Simulation summary

Formula; Symmetry; Functional; Result
intermetallic Ni4ZnAl3; P4/mmm; DFT-r2SCAN; "width of the photon-energy range with hyperbolic dispersion 0.00 eV; average interband ε₂ between 800 and 2500 nm 14"
FePt4Ag; P4/mmm; DFT-r2SCAN; "resistivity–mean free path product along the worst axis 22.9 ×10⁻¹⁶ Ω m²; charge-current spin polarization Pj 8 %"
C13H8O3S; C2/c; r2SCAN+rVV10; "electron effective mass at 7° from the a axis 1.1 m_0; effective electron mass at 7° to the ab-plane normal 9.5 m_0; electron mass parallel to the b-axis 24 m_0"
intermetallic RhPd3Sn2; Pmc21; DFT-r2SCAN; "reflectivity for light of wavelength 450 nm 49 %; reflectivity for light of wavelength 550 nm 53 %; reflectivity for light of wavelength 633 nm 60 %; reflectivity for light of wavelength 650 nm 60 %"